Calculated properties

LDA run on Ga2ZnSc3 (P4/mmm) finished: N(E) within ~0.2 eV of EF = 0.598 states/eV per atom
HSE06 run on ZrTaW2Ge2 (P4mm) finished: N(E) within ~0.2 eV of EF = 0.492 states/eV per atom
PBEsol run on NbIn3Te2 (I4/mmm) finished: N(E) within ~0.2 eV of EF = 0.936 states/eV per atom
r2SCAN+SOC run on LuY4 (I4/m), on the lattice of LaY4 finished: N(E) within ~0.2 eV of EF = 1.806 states/eV per atom
PBEsol run on GaNb2C (R-3m) finished: N(E) within ~0.2 eV of EF = 0.438 states/eV per atom, mean Fermi speed = 4.882 10⁵ m/s, direction-averaged Drude plasma frequency = 4.894 eV, bare in-plane plasma frequency ωp,ab = 4.920 eV, bare c-axis plasma frequency ωp,c = 4.842 eV, directionally averaged resistivity–mean free path product = 11.82 10⁻¹⁶ Ω m²
optB86b-vdW run on VNbC2 (Pmm2) finished: N(E) within ~0.2 eV of EF = 1.000 states/eV per atom, mean Fermi speed = 2.522 10⁵ m/s
r2SCAN run on ZrS (P4/nmm), +2% (001) biaxial strain, out-of-plane dimension fixed (remark: doubtful) finished: N(E) within ~0.2 eV of EF = 0.679 states/eV per atom, mean Fermi speed = 4.779 10⁵ m/s
r2SCAN+SOC run on Al4Pt2GaGe (P-6m2) finished: N(E) within ~0.2 eV of EF = 0.236 states/eV per atom
r2SCAN run on SnNi2Ba2SbGe4 (Amm2) finished: N(E) within ~0.2 eV of EF = 0.356 states/eV per atom
r2SCAN run on V3MnP2 (I4mm) finished: N(E) within ~0.2 eV of EF = 0.654 states/eV per atom, spin polarisation near the Fermi level = -0.93 %, largest single-site spin moment (m_max) = 3.370 μ_B
SCAN+rVV10 run on AlB2-type ZrB2, -1.6% axial strain in the [1-100] direction finished: N(E) within ~0.2 eV of EF = 0.095 states/eV per atom, total energy per atom referenced to zero strain = 4.613 meV per atom, uniaxial stress (tension positive) = -9.213 GPa
HISS run on CuIr3 (P4/mmm) finished: N(E) within ~0.2 eV of EF = 0.490 states/eV per atom, mean Fermi speed = 6.999 10⁵ m/s, VRH shear modulus G = 177.6 GPa, Hill-averaged Young's modulus = 447.1 GPa, C11 = 623.9 GPa, C12 = 156.9 GPa
PBEsol run on RhCaGe3 (I4mm) finished: N(E) within ~0.2 eV of EF = 0.347 states/eV per atom, VRH shear modulus G = 32.16 GPa, Hill-averaged Young's modulus = 86.57 GPa, C11 = 134.1 GPa, C12 = 62.63 GPa, C13 = 76.36 GPa
HSE12s run on AlOsMoLi (F-43m) finished: N(E) within ~0.2 eV of EF = 0.054 states/eV per atom
r2SCAN run on Pt2Ti3Si (P4/mmm), constrained to the Ti3Pt2Ga lattice finished: N(E) within ~0.2 eV of EF = 0.873 states/eV per atom
r2SCAN run on Ag2RhTi (I4/mmm) finished: N(E) within ~0.2 eV of EF = 0.415 states/eV per atom, mean Fermi speed = 4.088 10⁵ m/s
vdW-DF-cx run on Sn2SiC (P3m1) (remark: doubtful) finished: N(E) within ~0.2 eV of EF = 0.403 states/eV per atom
SOGGA run on Al3NiLa (I4mm) finished: N(E) within ~0.2 eV of EF = 0.581 states/eV per atom, VRH shear modulus G = 51.38 GPa, Hill-averaged Young's modulus = 130.3 GPa, C11 = 166.2 GPa, C12 = 39.52 GPa, C13 = 72.26 GPa
PBEsol run on ScInBiO2 (I4mm), -2.4% biaxial strain in the (001) plane finished: N(E) within ~0.2 eV of EF = 0.206 states/eV per atom, total energy per atom referenced to zero strain = 13.11 meV per atom, average in-plane stress (tensile positive) = -5.101 GPa
LDA (VWN) run on Ag5YAs (P4/mmm) finished: N(E) within ~0.2 eV of EF = 0.460 states/eV per atom
LDA run on AgW (P4/nmm) finished: N(E) within ~0.2 eV of EF = 0.384 states/eV per atom
PBEsol run on Zn2Nb (I4/mmm) finished: N(E) within ~0.2 eV of EF = 0.297 states/eV per atom, mean Fermi speed = 6.763 10⁵ m/s, VRH shear modulus G = 66.23 GPa, Hill-averaged Young's modulus = 171.7 GPa, ν (Hill average) = 0.296, speed of sound (longitudinal, polycrystalline) = 5.234 km s⁻¹
r2SCAN run on half-Heusler PdMgSb finished: N(E) within ~0.2 eV of EF = 0.397 states/eV per atom, mean Fermi speed = 8.455 10⁵ m/s, direction-averaged Drude plasma frequency = 6.266 eV, directionally averaged resistivity–mean free path product = 11.48 10⁻¹⁶ Ω m²
LDA run on gamma-MoC (P-6m2), +1% equibiaxial strain in (0001) finished: N(E) within ~0.2 eV of EF = 0.210 states/eV per atom, mean Fermi speed = 5.809 10⁵ m/s, total energy per atom referenced to zero strain = 5.151 meV per atom, average in-plane stress (tensile positive) = 8.050 GPa